Computed values

A neutral Ir monovacancy (next to 10 Ir and 2 Pt) in PtIr$_7$ [Fm-3m] (32-site supercell, μ_Ir at the Ir-rich limit) was studied in r²SCAN, where its E$_f$ equals 1.23 eV. Within HSE, a neutral Pt antisite on the Se site (site 3 of 4) in a sheet of PtHf$_2$Se$_4$Te$_2$ (27-atom supercell, referenced to the pure elements) is found to have an E$_f$ of 1.60 eV. Within mBEEF, a neutral Rh interstitial in Al$_4$RhMg$_2$Ge$_2$ [C2/m] (36-atom supercell, referenced to the pure elements) (remark: doubtful: it includes the strain energy of another functional's geometry) is found to have an E$_f$ of -1.96 eV. A neutral Ti monovacancy in Ga$_2$TiMg [P4/mmm] (32-atom supercell, referenced to the pure elements) was studied in r2SCAN-L (remark: doubtful: it includes the strain energy of another functional's geometry), where its E$_f$ equals 1.08 eV. A neutral La antisite on the Na site (site 1 of 2) in LaNa$_2$SbTe$_4$ [P2/m] (32-atom supercell, referenced to the pure elements) was studied in HSE (remark: doubtful: it includes the strain energy of another functional's geometry), where its E$_f$ equals -0.48 eV. A neutral Ti monovacancy (next to 3 S and 3 Se) in SnTiS$_3$Se [P3m1] (36-atom supercell, referenced to the pure elements) was studied in rev-vdW-DF2, where its E$_f$ equals 5.15 eV. Within MACE-MPA-0+D3(BJ) (machine-learned potential), a neutral In monovacancy (site 3 of 4) in Ga$_4$In$_4$Se$_7$Te [Pm] (32-atom supercell, referenced to the pure elements) is found to have an E$_f$ of 2.00 eV. A neutral Sb monovacancy (4-fold site) in NiCaSb$_2$ [P4/nmm] (32-atom supercell, referenced to the pure elements) was studied in DFT-LDA (remark: doubtful: it includes the strain energy of another functional's geometry), where its E$_f$ equals 2.95 eV. Within HSE, a neutral Zn antisite on the Ti site in Zn$_3$Ir$_2$Ti$_3$ [P-62m] (24-atom supercell, referenced to the pure elements) (remark: doubtful: it includes the strain energy of another functional's geometry) is found to have an E$_f$ of 1.21 eV. Within PET-MAD-S 1.6 (machine-learned potential), a neutral Ga antisite on the Zn site in Ga$_2$ZnY [P4/mmm] (32-atom supercell, referenced to the pure elements) is found to have an E$_f$ of -0.35 eV. A neutral Pd monovacancy (next to 8 Pd and 4 Sb) in Cu$_2$Pd$_5$Sb [C2/m] (32-atom supercell, referenced to the pure elements) was studied in PET-OMat-S (machine-learned potential), where its E$_f$ equals 0.58 eV. A neutral O monovacancy in Sn$_2$Sr$_6$O [P2$_1$/c] (36-atom supercell, referenced to the pure elements) was studied in MACE-MPA-0+D3(BJ) (machine-learned potential), where its E$_f$ equals 6.55 eV. Within AM05, a neutral As interstitial in AuAsTe [Pnma] (24-atom supercell, referenced to the pure elements) (remark: doubtful: it includes the strain energy of another functional's geometry) is found to have an E$_f$ of 0.95 eV. Within r²SCAN, a neutral Ru antisite on the Sn site in Heusler SnRu$_2$Zr (32-atom supercell, referenced to the pure elements) is found to have an E$_f$ of 3.32 eV. Within rVV10, a neutral Fe interstitial in FeCl4 [Cmmm] (30-atom cell, Cl-rich) (remark: doubtful) is found to have an E$_f$ of 2.47 eV. Within r2SCAN+SOC, a neutral Cu vacancy in BaCuAs [P63/mmc] (24-atom cell, from the pure elements) is found to have an E$_f$ of 0.40 eV. Within HSE, a neutral Ti monovacancy (site 4 of 4) in Ru$_2$Ti$_3$ [P4/mmm] (40-site supercell, μ_Ru at the Ru-rich limit) (remark: doubtful: it includes the strain energy of another functional's geometry) is found to have an E$_f$ of 1.89 eV. A neutral Sn monovacancy in Sn$_2$Ge$_3$Si$_3$ [Amm2] (32-atom supercell, referenced to the pure elements) was studied in MACE-MPA-0 (machine-learned potential), where its E$_f$ equals 1.46 eV. Within r²SCAN, a neutral Ir vacancy in La8Ir3Te4Se [R-3m] (32-atom cell, from the pure elements) is found to have an E$_f$ of 1.92 eV. A neutral interstitial Cu atom in BiSc$_2$LiO$_6$ [R3] (40-atom supercell, referenced to the pure elements) was studied in MACE-MPA-0+D3(BJ) (machine-learned potential) (remark: doubtful), where its E$_f$ equals 0.19 eV. Within SevenNet-0 (machine-learned potential), a neutral Ga monovacancy (4-fold site) in Ga$_3$Cs$_2$ [Fmmm] (30-site supercell, μ_Cs at the Cs-rich limit) is found to have an E$_f$ of 0.40 eV. Within DFT-LDA, a neutral Te-on-Y antisite (next to 3 Se and 3 Te) in Y8PTe4Se3 [R-3m] (32-atom cell, from the pure elements) (remark: doubtful) is found to have an E$_f$ of 3.14 eV. A neutral P monovacancy in NaRb$_2$P [P6$_3$/mmc] (32-atom supercell, referenced to the pure elements) was studied in HSE (remark: doubtful: it includes the strain energy of another functional's geometry), where its E$_f$ equals 2.55 eV. Within r²SCAN, a neutral Zr monovacancy (site 1 of 2) in PdZrAs [P6$_3$/mmc] (36-atom supercell, referenced to the pure elements) is found to have an E$_f$ of 2.44 eV. Within HSE, a neutral Br monovacancy in iron oxybromide (FeOBr) [P2/c] (24-atom supercell, referenced to the pure elements) (remark: doubtful: it includes the strain energy of another functional's geometry) is found to have an E$_f$ of 1.74 eV. Within DFT-LDA, a neutral Hg vacancy in MgHgI2 [P63/mmc] (32-atom cell, from the pure elements) (remark: doubtful: it includes the strain energy of another functional's geometry) is found to have an E$_f$ of -0.66 eV. Within MACE-MPA-0 (machine-learned potential), a neutral Zr monovacancy in NiNbZrP [P2$_1$/m] (32-atom supercell, referenced to the pure elements) is found to have an E$_f$ of 3.39 eV. Within r2SCAN+rVV10, a neutral interstitial O atom in PtCo$_8$ [I4/mmm] (27-site supercell, μ_Co at the Co-rich limit) (remark: doubtful: it includes the strain energy of another functional's geometry) is found to have an E$_f$ of -0.69 eV. A neutral Ga antisite on the Ni site (site 2 of 2) in GaNi$_2$S$_3$ [Cc] (36-atom supercell, referenced to the pure elements) was studied in rVV10 (remark: doubtful: it includes the strain energy of another functional's geometry), where its E$_f$ equals -0.13 eV. A neutral O vacancy (site 1 of 3) in Mg5ZnO6 [P-3m1] (48-atom cell, from the pure elements) was studied in GGA-PBEsol, where its E$_f$ equals 6.77 eV. A neutral Ga monovacancy (site 2 of 2) in Ga$_2$In$_5$P$_3$Sb$_4$ [Cm] (42-atom supercell, referenced to the pure elements) was studied in GGA-PBEsol (remark: doubtful), where its E$_f$ equals 1.25 eV. Within r²SCAN, a neutral Zn antisite on the Al site in AlZn$_3$ [P4/mmm] (32-site supercell, μ_Al at the Al-rich limit) (remark: doubtful) is found to have an E$_f$ of -0.13 eV.